Simulation summary

α-WCl6 by hybrid DFT (HSE06) -> calculated E_g (direct) 2.67 eV
TaAgO3 in R-3c by r2SCANh -> calculated E_g (direct) 3.29 eV, density 9.29 g cm⁻³, energy relative to competing phases -6 meV atom⁻¹ [lab value: TaAgO3 (perovskite type): density 9.244 g/cm³ (X-ray cell volume)]
FeK2IO6 in R-3m by r2SCAN+U -> calculated E_g (direct) 1.49 eV
NaCl in I4/mmm by DFT (r2SCAN) -> calculated E_g (direct) 5.69 eV [lab value: NaCl (NaCl structure, Fm-3m): band gap 8.5 eV (approximate value)]
CdCa2Sb2 in Cmc21 by hybrid DFT (HSE06) -> calculated E_g (direct) 1.24 eV, density 4.81 g cm⁻³, energy relative to competing phases -51 meV atom⁻¹
TlSiTe2 in C2/m, spin-restricted by DFT (r2SCAN) -> calculated E_g (direct) 1.01 eV
BaAs2 in Pc by hybrid DFT (HSE06) -> calculated E_g (direct) 0.94 eV
Bi2Sr2Ba2O9 in P-3m1 by r2SCANh -> calculated E_g (direct) 1.74 eV, calculated E_gap with SO coupling 1.61 eV, density 6.89 g cm⁻³, energy relative to competing phases 48 meV atom⁻¹